Simulation summary

Formula; System; Method; Result
gaseous SiH2(OtBu); name: (tert-butoxo)dihydridosilicon; ωB97X-D3(BJ); zero point energy (ZPE) 3.883 eV
gaseous CoCl2(OH2)⁻; triplet, in loosely held pieces, anion of: aquadichlorocobalt; ωB97X-D3(BJ); "zero point energy (ZPE) 0.707 eV; highest harmonic vibrational frequency 3840 cm⁻¹"
gaseous TiCl2(OH)2; name: dichlorodihydroxotitanium; ωB97X-D3(BJ); "zero point energy (ZPE) 0.771 eV; minimum harmonic frequency ω_min 118 cm⁻¹; highest harmonic vibrational frequency 3935 cm⁻¹"
gaseous GeMe(NMe2)⁻; doublet, anion of: (dimethylamido)(methyl)germanium; ωB97X-D3(BJ); zero point energy (ZPE) 3.165 eV
gaseous SnH3Ph⁺; doublet, cation of: trihydrido(phenyl)tin; ωB97X-D3(BJ); zero point energy (ZPE) 2.980 eV
gaseous CoI(CO)3⁻; doublet, anion of: tricarbonyliodocobalt; ωB97X-D3(BJ); "zero point energy (ZPE) 0.653 eV; minimum harmonic frequency ω_min 37 cm⁻¹; highest harmonic vibrational frequency 2114 cm⁻¹"
gaseous AsHMe⁺; singlet, cation of: hydrido(methyl)arsenic; ωB97X-D3(BJ); "zero point energy (ZPE) 1.159 eV; minimum harmonic frequency ω_min 113 cm⁻¹; highest harmonic vibrational frequency 3205 cm⁻¹"
gaseous CClI3; name: chlorotriiodomethane; ωB97X-D3(BJ); "zero point energy (ZPE) 0.198 eV; minimum harmonic frequency ω_min 102 cm⁻¹; highest harmonic vibrational frequency 784 cm⁻¹"
gaseous TaF4(NH2); name: amidotetrafluorotantalum; ωB97X-D3(BJ); "zero point energy (ZPE) 0.949 eV; minimum harmonic frequency ω_min 123 cm⁻¹; highest harmonic vibrational frequency 3702 cm⁻¹"
gaseous TiCp(NH2); name: amido(cyclopentadienyl)titanium; ωB97X-D3(BJ); zero point energy (ZPE) 2.934 eV
gaseous Nb(NH2)3; name: triamidoniobium; ωB97X-D3(BJ); zero point energy (ZPE) 2.019 eV
gaseous WClBr2; name: dibromochlorotungsten; ωB97X-D3(BJ); zero point energy (ZPE) 0.075 eV
gaseous PdBr2⁻; doublet, anion of: palladium dibromide; ωB97X-D3(BJ); zero point energy (ZPE) 0.035 eV
gaseous SiCl3⁺; singlet, cation of: silicon trichloride; ωB97X-D3(BJ); zero point energy (ZPE) 0.164 eV
gaseous VO2(OH); name: hydroxodioxovanadium; ωB97X-D3(BJ); "zero point energy (ZPE) 0.543 eV; minimum harmonic frequency ω_min 112 cm⁻¹; highest harmonic vibrational frequency 3897 cm⁻¹"
gaseous TiCl4(AsH3)⁺; doublet, cation of: (arsine)tetrachlorotitanium; ωB97X-D3(BJ); zero point energy (ZPE) 0.835 eV
gaseous HNEtMe⁺; doublet, cation of: ethylmethylamine; ωB97X-D3(BJ); zero point energy (ZPE) 3.246 eV
gaseous Ga(C5Me5)Me2; name: dimethyl(pentamethylcyclopentadienyl)gallium; ωB97X-D3(BJ); zero point energy (ZPE) 8.026 eV
gaseous GaCl2(SMe); name: dichloro(methanethiolato)gallium; ωB97X-D3(BJ); "zero point energy (ZPE) 1.153 eV; minimum harmonic frequency ω_min 60 cm⁻¹; highest harmonic vibrational frequency 3192 cm⁻¹"
gaseous SnMe2(iPr); name: isopropyldimethyltin; ωB97X-D3(BJ); zero point energy (ZPE) 4.501 eV
gaseous InBr3(PMe3)⁻; doublet, anion of: tribromo(trimethylphosphine)indium; ωB97X-D3(BJ); zero point energy (ZPE) 3.186 eV
gaseous GeH3(SiH3)⁺; doublet, cation of: (silyl)germane; ωB97X-D3(BJ); "zero point energy (ZPE) 1.251 eV; minimum harmonic frequency ω_min 110 cm⁻¹; highest harmonic vibrational frequency 2326 cm⁻¹"
gaseous TiCl2(NMe2)⁻; triplet, anion of: dichloro(dimethylamido)titanium; ωB97X-D3(BJ); zero point energy (ZPE) 2.247 eV
gaseous La(OMe)3⁻; doublet, anion of: trimethoxolanthanum; ωB97X-D3(BJ); zero point energy (ZPE) 3.280 eV